Zr2SiGe (Pmn21), (010) surface, 14.0 Å film | optB88-vdW | vacuum work function: 3.0 eV
ScAl₃O₆ (Cm), point defect V_O⁰ (next to 1 Al and 2 Sc), supercell of 30 atoms | HSE06 | calculated highest occupied to lowest unoccupied eigenvalue gap: 2.445 eV
ordered Sn₀.₂₅Si₀.₂₅Ge₀.₅ (I4̄2d) | HSE06@PBE | calculated smallest valence-to-conduction band gap at the same k-point: 1.029 eV
ordered Sn₀.₁₂₅Si₀.₃₇₅Ge₀.₅ (Amm2) | GFN1-xTB (tight binding) | volume: 18 A^3/atom
In2Al2PAs3 (Cm), (010) surface, 10.2 Å film | LDA | E_vac − E_VBM: 5.3 eV
FeSb (P63/mmc) | GGA-PBE (remark: doubtful) | magnetization M: 0.7 μ_B/atom
B₆N₅P (R3), point defect B_P⁰, 48-site supercell, all Δμ = 0 relative to the elemental phases | GGA-PBE (remark: doubtful: it includes the strain energy of another functional's geometry) | defect formation energy: 1.9 eV
elemental silver, point defect Ba_Ag, 12.5% Ba-doped | r²SCAN (remark: doubtful: the average over energy may be far from the value at the Fermi level itself, and can even change the other way) | density of states within about 0.4 eV of the Fermi energy: 0.299 states/eV per atom
ordered Sn₀.₂₅Ge₀.₅Si₀.₂₅O₂ (Imm2), point defect V_O⁰ (site 3 of 4), supercell of 36 atoms | PBE+D3(BJ) | calculated widest DOS gap near the Fermi level EF: 1.755 eV | calculated highest occupied to lowest unoccupied eigenvalue gap: 1.755 eV
V₃B₄(1 0 0) slab (Immm), film 4.4 angstroms in thickness | LDA (remark: doubtful: it includes the strain energy of another functional's geometry) | specific surface energy: 4.4 J m-2
ordered W₀.₅Mo₀.₅Te₂ (Pmn2₁) | MACE-MPA-0 (machine-learned potential) (remark: doubtful: it includes the strain energy of another functional's geometry) | ΔHf: -0.2 eV atom⁻¹
MgZnSSe (P3m1) | GGA-PBEsol | volume: 23 A^3/atom